DFT results

Ca$_{4}$Zn$_{2}$N$_{2}$BiSb (space group P4/mmm), 100% unlike-species pairs, P4/mmm ordering / r²SCAN / calculated band gap 0.0 eV
rutile SnO$_{2}$, -2.25% equibiaxial strain in (100) / LDA / conduction-band effective mass 0.21 m_0 [measured: unstrained SnO2 (P42/mnm): electron mass = 0.3 m_e (density-of-states)]